[r²SCAN] Yb-Ga compound YbGa₂ in P6/mmm, #191: interband ε_2 averaged over 800–2500 nm = 33